DFT results

r²SCAN ΔSCF on r²SCAN+rVV10 geometries run on pristine RuAl (110) facet, surface Ru atom (bonded to 6 Al and 4 Ru, and to N of the adsorbate; 0.2 Å above the adsorbate-free surface's top heavy atom) beside intact adsorbed N2, θ = 1.00 nm⁻² (remark: its lab check passed, but had no case like this) finished: Ru 3d5/2 chemical shift referenced to the substrate's own Ru 3d5/2 line = 0.43 eV, Ru 3d5/2 initial-state shift vs. the substrate line = 0.45 eV, ΔBE_final(Ru 3d5/2) vs. substrate peak = -0.02 eV